Within PBE, an As-on-Sb substitution in Bi1 La4 Sb1 (space group I4mm, #107) (1 out of 5) is found to have a substitution energy of -0.13 eV.

Within optB88-vdW, a vanadium-on-Ti substitution (site 2 of 3) in Al9 Nb3 Ti4 (space group P4/mmm, #123) (1 out of 8) (remark: doubtful: it includes the strain energy of another functional's geometry) is found to have a substitution energy of 0.45 eV.

A Hf-on-Sn substitution in F6 Sn1 Zn1 (space group Pm, #6) (1 out of 4) was studied in PET-OMat-S (machine-learned potential) (remark: doubtful: it relaxed to a cell whose proportions differ from the given one's by over 8%), where its substitution energy equals -7.50 eV.

An O-on-N substitution (site 6 of 8) in Ge1 N8 Si3 Zn4 (space group P1, #1) (1 out of 16) was studied in MACE-MPA-0 (machine-learned potential), where its substitution energy equals -1.85 eV.

A Bi-on-As substitution (site 4 of 5) in Al2 As5 Ga3 (space group Cm, #8) (1 out of 15) was studied in PBE+D3(BJ) (remark: doubtful: it includes the strain energy of another functional's geometry), where its substitution energy equals 1.23 eV.

Within PBEsol+D3(BJ), an In-on-Zn substitution (site 2 of 2) in Mg1 O4 Zn3 (space group I-42m, #121) (1 out of 12) (remark: doubtful: it includes the strain energy of another functional's geometry) is found to have a substitution energy of 0.80 eV.

Within PBE, Zn substituting for Ga (4-fold site) in inverse spinel MgGa2O4 (space group Imma) (1 in 16) is found to have a substitution energy of 3.02 eV.

Within r2SCAN+rVV10, a Mo-on-Ti substitution (site 2 of 2) in N5 Ti4 Zr1 (space group C2/m, #12) (1 out of 12) (remark: doubtful: it includes the strain energy of another functional's geometry) is found to have a substitution energy of 3.06 eV.

An In-on-Si substitution (next to 4 Ge) in Ge1 Si1 (space group Pm, #6) (1 out of 16) was studied in PET-OMAD-S (machine-learned potential), where its substitution energy equals 0.71 eV.

A P-on-Si substitution (site 2 of 2) in Ge3 Si1 (space group P3m1, #156) (1 out of 8) was studied in MACE-MPA-0 (machine-learned potential), where its substitution energy equals -0.01 eV.

Within PET-OMat-S (machine-learned potential), As substituting for Fe in Co3NiFe8 (space group Pm-3m) (1 in 16) is found to have a substitution energy of -1.44 eV.

Within r2SCAN, an In-on-Ge substitution in Ge1 O4 Zr1 (space group P4/nbm, #125) (1 out of 4) is found to have a substitution energy of 2.59 eV.

A S-on-Se substitution (next to 3 W) in Mo1 Se4 W1 (space group P-6m2, #187) (1 out of 16) was studied in PET-OMAD-S+D3(BJ) (machine-learned potential), where its substitution energy equals -0.66 eV.

Within PET-OMat-S+D3(BJ) (machine-learned potential), Te substituting for Cl in Cs2AgYCl6 (space group I4/mmm) (1 in 18) is found to have a substitution energy of 3.48 eV.

A Te-on-Se substitution (site 5 of 6) in S3 Sb4 Se3 (space group Pm, #6) (1 out of 12) was studied in MACE-MPA-0+D3(BJ) (machine-learned potential), where its substitution energy equals 0.46 eV.

A Ge-on-Sb substitution in Al1 Sb1 (1 out of 16) was studied in LDA (remark: doubtful: it includes the strain energy of another functional's geometry), where its substitution energy equals 0.76 eV.

Within PET-OMat-S (machine-learned potential), an In-on-Si substitution (site 3 of 4) in C5 Ge1 Si6 (space group Pmm2, #25) (1 out of 24) is found to have a substitution energy of 2.40 eV.

A P-on-S substitution in rhombohedral Cr2S3 (1 out of 18) was studied in r2SCAN, where its substitution energy equals 1.95 eV.

A Mg-on-Ti substitution in B2 Nb1 Ti1 (space group Amm2, #38) (1 out of 7) was studied in PBEsol (remark: doubtful: it relaxed to a cell whose proportions differ from the given one's by over 8%), where its substitution energy equals 2.74 eV.

Within LDA, a Sb-on-Mo substitution (next to 3 Se and 3 Te) in Mo2 Se3 Te1 (space group P3m1, #156) (1 out of 8) (remark: doubtful: it includes the strain energy of another functional's geometry) is found to have a substitution energy of 3.98 eV.

A S-on-Se substitution in Cu1 La1 O1 Se1 (space group P4/nmm, #129) (1 out of 8) was studied in AM05 (remark: doubtful: it includes the strain energy of another functional's geometry), where its substitution energy equals -0.24 eV.

As substituting for Se in Hg3SeTe2 (space group I-4m2) (1 in 5) was studied in PBEsol, where its substitution energy equals 0.93 eV.

Within SevenNet-l3i5 (machine-learned potential), B substituting for C (site 1 of 3) in 6H-SiC (space group P63mc) (1 in 24) is found to have a substitution energy of 1.71 eV.

A Zn-on-Ga substitution (site 1 of 3) in Al1 Ga3 O6 (space group R3, #146) (1 out of 12) was studied in PBEsol (remark: doubtful: it includes the strain energy of another functional's geometry), where its substitution energy equals 3.05 eV.

A Si-on-As substitution (next to 1 B) in Al2 As3 B1 (space group P3m1, #156) (1 out of 12) was studied in PET-MAD-S 1.6 (machine-learned potential), where its substitution energy equals 1.82 eV.

Within MACE-MPA-0 (machine-learned potential), a Te-on-As substitution (site 3 of 4) in As4 Ga5 Sb1 (space group Cm, #8) (1 out of 12) is found to have a substitution energy of 0.20 eV.

A Sn-on-Ge substitution in Ga1 Ge1 O7 Sc1 Si1 (space group P1, #1) (1 out of 4) was studied in r2SCAN+rVV10, where its substitution energy equals 0.54 eV.

A P-on-C substitution in C1 Ge1 Si2 (space group P3m1, #156) (1 out of 9) was studied in PBE+D3(BJ) (remark: doubtful: it includes the strain energy of another functional's geometry), where its substitution energy equals -1.11 eV.

A C-on-N substitution in sinoite (Si2N2O) (1 out of 12) was studied in PBEsol, where its substitution energy equals 3.97 eV.

Within PBE+D3(BJ), a Hg-on-In substitution in Ga1 In1 S2 (space group R3m, #160) (1 out of 7) is found to have a substitution energy of 1.48 eV.

Bi substituting for Ge in LiGeTaO5 (space group C2/c) (1 in 4) was studied in SevenNet-0 (machine-learned potential), where its substitution energy equals 3.15 eV.

Within PET-OMat-S (machine-learned potential), a Bi-on-Ge substitution (next to 2 Si and 2 Sn) in Ge4 Si3 Sn1 (space group Amm2, #38) (1 out of 16) is found to have a substitution energy of 1.28 eV.